{"compound": "monoclinic WCr10", "space_group": "#12", "system": "-0.5% biaxial strain in the (010) plane", "method": "HSE", "calculated bandgap energy [eV]": 0.0}
{"compound": "cubic Rb2LiCdF6", "space_group": "#225", "system": "+1% biaxial strain in the (001) plane", "method": "GGA-PBEsol", "V/N [Å3/atom]": 15}
{"compound": "rhombohedral In2CO", "space_group": "#166", "method": "r²SCAN", "V/N [Å3/atom]": 15}
{"compound": "orthorhombic AgAsF4", "space_group": "#31", "system": "on the lattice of AgSbF4", "method": "GGA-PBEsol", "remark": "doubtful", "mh* (harmonic average over directions) [m₀]": 3.890}
{"compound": "tetragonal BaCo6As2", "space_group": "#123", "system": "+1.6% biaxial strain in the (001) plane", "method": "PBEsol+DMFT", "largest lasting magnetic moment of any d shell in the paramagnetic regime [μ_B]": 1.178, "maximum instantaneous local moment of a d shell [μ_B]": 1.694, "mass enhancement m*/m": 2.617}
{"compound": "trigonal VSnPt2S8", "space_group": "#156", "method": "HSE06+D3(BJ)", "magnetization M [Bohr magnetons per atom]": 0.1}
{"compound": "tetragonal Cs3ReO4", "space_group": "#121", "method": "HSE", "CBM effective mass [m₀]": 0.89}
{"compound": "orthorhombic MgCd5Te6", "space_group": "#21", "method": "HSE", "V/N [Å3/atom]": 35}
{"compound": "orthorhombic TiRuNi3Co3", "space_group": "#38", "system": "on the lattice of TiRuNi3Al3", "method": "r²SCAN", "remark": "doubtful: the cell isn't fully relaxed", "near-Fermi-level density of states (DOS, window half-width ≈ 0.2 eV) [states/eV per atom]": 1.033, "spin polarisation near the Fermi level [%]": -65.12, "max. atomic spin moment ms [μ_B]": 2.052}
{"compound": "monoclinic Hf2Mn", "space_group": "#12", "system": "on the lattice of Hf2Mo", "method": "GGA-PBEsol", "calculated bandgap energy [eV]": 0.0}
{"compound": "orthorhombic HfZr3NbN5", "space_group": "#44", "system": "+4.5% shear strain between [001] and [010]", "method": "r²SCAN", "mean nearest-neighbor separation [Å]": 2.250, "shortest center-to-vertex distance in the Zr coordination polyhedron [Å]": 2.267, "maximum distance from Zr to its first-shell neighbors [Å]": 2.316}
{"compound": "CaBe2Ge2-type UCo2P2", "method": "r²SCAN", "transverse elastic wave velocity in the polycrystal [km s⁻¹]": 3.053, "θD from elastic constants [K]": 422.3}
{"compound": "orthorhombic NbNiSi3", "space_group": "#65", "system": "+0.8% uniaxial strain along [001]", "method": "GGA-PBEsol", "V/N [Å3/atom]": 14}
{"compound": "rhombohedral InSbSeTe2", "space_group": "#160", "method": "rev-vdW-DF2", "V/N [Å3/atom]": 30}
{"compound": "monoclinic As2S3", "space_group": "#11", "system": "on the lattice of Sb2S3", "experimental value": "unstrained As2S3 (phase not stated): smallest direct gap 2.9 eV (single crystal, 10 K, strong direct-transition edge, optical absorption)", "method": "r2SCANh", "calculated smallest direct gap [eV]": 1.094, "optical transition energy (median) [eV]": 2.468}
{"compound": "tetragonal MnOF", "space_group": "#92", "method": "r²SCAN", "remark": "not the ground state", "magnetization M [Bohr magnetons per atom]": 1.3}
{"compound": "orthorhombic FeMnNi3", "space_group": "#63", "system": "at 7.5 GPa", "method": "MACE-MPA-0 (machine-learned potential)", "remark": "doubtful: it relaxed to a cell whose proportions differ from the given one's by over 8%", "V/N [Å3/atom]": 11}
{"compound": "rhombohedral LaCr2AlO6", "space_group": "#146", "method": "r2SCAN+rVV10", "remark": "not the ground state", "formation energy [eV per atom]": -2.9}
{"compound": "orthorhombic Sc3Hf2TaIr6", "space_group": "#65", "method": "MACE-MPA-0 (machine-learned potential)", "bulk modulus B0 [GPa]": 174}
{"compound": "trigonal CaSn2Se3", "space_group": "#164", "method": "rSCAN", "CBM effective mass [m₀]": 0.18}
{"compound": "tetragonal ordered Sn0.5Ge3.5C", "space_group": "#119", "system": "-0.75% uniaxial strain along [100]", "method": "GFN1-xTB (tight binding)", "near-Fermi-level density of states (DOS, window half-width ≈ 0.2 eV) [states/eV per atom]": 0.198, "elastic strain energy [meV/atom]": -0.256, "tension-positive uniaxial stress [GPa]": 0.058}
{"compound": "tetragonal Nb5MoCo4", "space_group": "#123", "system": "-1.5% biaxial strain in the (001) plane", "method": "r²SCAN", "(001) out-of-plane strain [%]": 1.433}
{"compound": "orthorhombic IrPtNi4Si6", "space_group": "#25", "method": "HLE17", "near-Fermi-level density of states (DOS, window half-width ≈ 0.4 eV) [states/eV per atom]": 0.268}
{"compound": "orthorhombic Cs2PdS2", "space_group": "#36", "method": "r²SCAN", "formation energy [eV per atom]": -1.0}